{"formula": "Ta₆C₃N", "sg": "R3̄, no. 148", "xc": "r2SCAN, intrinsic part, bands filled at 300 K", "r2SCAN SHC [ħ/e S/cm]": -766, "r2SCAN spin Hall conductivity with spin polarization parallel to the spin current [ħ/e S/cm]": 292}